Simulation summary

ωB97X-D3(BJ) gives the encounter complex of the gas-phase O transfer RuH2(PF3)3 + N2O → RuH2(O)(PF3)3 + N2 (singlet spin state) a r(N–O) of the scissile bond of 1.18 Å, a Mayer bond order (MBO) of the N–O bond cleaved during the reaction of 1.87, a d(Ru–O) for the bond formed by the reaction of 4.43 Å and a Ru–O Mayer BO (bond made in the reaction) of 0.00.